Computed values

InGaZnO4 (amorphous), Zn atom (bonded to 4 O; 3.31 Å from the defect) at an O vacancy holding one H (charge -1; as H on metal; the missing O was bonded to 1 In, 1 Ga and 1 Zn; nearest metals Ga at 1.4 Å, In at 1.7 Å, Zn at 2.2 Å, Zn at 3.3 Å and In at 3.5 Å) by r2SCAN (remark: not checked against measurements; a learned potential made the glass; metals trap two of the electrons, and in HSE06 such forms are almost never as stable as charge +1; without the cell's charged background, about 0.2 eV higher per unit of positive charge; with the core hole its sign may differ) → initial-state Zn 1s core-level binding energy shift relative to the Zn average in the defect-free film 0.35 eV, initial-state chemical shift of the Zn 1s XPS binding energy from the same atom's defect-free value 0.27 eV
gaseous SiF2(NiPr2), name: (diisopropylamido)difluorosilicon by PBE0-D3(BJ)//ωB97X-D3(BJ) (remark: not checked against measurements) → vertical ionization energy 7.81 eV, adiabatic IE 6.72 eV, vertical electron affinity 0.69 eV, adiabatic electron affinity Eea 1.61 eV, first VDE of the corresponding monoanion 2.45 eV
rutile TiO2 with 1 Si for Ti in 8 formula units, (001) film at +2% biaxial strain, space group C2, the ideal rutile cell's axes a ≤ b by LDA (remark: not checked against measurements; functionals disagree on how polar it is; undoped rutile TiO2 comes out much too soft; includes local shifts around the defects) → average polar displacement of Ti along a 0.001 Å, average Ti polar off-centering along b 0.001 Å, mean Ti polar displacement along the c axis 0.000 Å
OH-terminated α-cristobalite SiO2(101) bearing 4.9 single Si–OH groups per square nanometer, C atom (in C2F3O2; bonded to 2 O and C) of the adsorbed product of the step OH* + CF3COOH → O2CCF3* + H2O, coverage 0.61 × 10¹⁴ cm⁻² by r²SCAN ΔSCF on r²SCAN+rVV10 geometries (remark: not checked against measurements; the product may have lower forms; less sure, as electrons probably drifted into a level that the hole pulls down) → C 1s binding energy shift relative to C bonded to 2 O and C in gas-phase CF3COOH -0.80 eV, relaxation contribution to the C 1s chemical shift, referenced to carbon bonded to 2 O and one C in the free CF3COOH molecule -1.14 eV